Computed values

Calculations on W₄TiNbCN₅ [Pm, #6] with r2SCAN-L yield a density of states within about 0.4 eV of the Fermi level of 0.322 states/eV per atom.
Calculations on TiRuSi [Pnma, #62] (-4.5% equibiaxial strain in (001)) with HSE06 yield a density of states within about 0.4 eV of the Fermi level of 0.161 states/eV per atom, an energy relative to the unstrained cell of 41.09 meV/atom and a mean in-plane stress, positive in tension of -11.45 GPa.
Calculations on Ta<sub>8</sub>NbV<sub>5</sub> [Pm, #6] (uniaxial [100] strain of -3%, laterally clamped) with r²SCAN yield a density of states within about 0.4 eV of the Fermi level of 1.363 states/eV per atom, an energy relative to the unstrained cell of 12.06 meV/atom and a uniaxial stress, positive in tension of -8.044 GPa.
With r2SCAN+D4, we obtain for BaLa<sub>5</sub>Se<sub>8</sub> [I-4, #82] a density of states within about 0.4 eV of the Fermi level of 0.655 states/eV per atom.
Calculations on Ir3Fe [Cmcm] (-1% biaxial strain in the (001) plane) with r²SCAN yield a density of states within about 0.4 eV of the Fermi level of 0.837 states/eV per atom and a largest spin moment on one atom of 3.030 μB.
Calculations on pyrochlore Lu2V2O7 [Fd-3m] (no spin) with PBEsol yield a density of states within about 0.4 eV of the Fermi level of 0.868 states/eV per atom and an energy relative to the ferromagnetic start of 175.5 meV per V atom.
Calculations on ordered Ba<sub>0.5</sub>Sr<sub>0.5</sub>Ga [P2/m, #10] (P-1 configuration, 56% heteroatomic pairs) with LDA (remark: doubtful: the cells may differ in a second way, such as a distortion that only some of them made, so their differences needn't come from the stated change) yield a density of states within about 0.4 eV of the Fermi level of 0.617 states/eV per atom.
Calculations on Cu<sub>6</sub>MoO<sub>8</sub> [Pm-3, #200] with mBEEF yield a density of states within about 0.4 eV of the Fermi level of 0.740 states/eV per atom.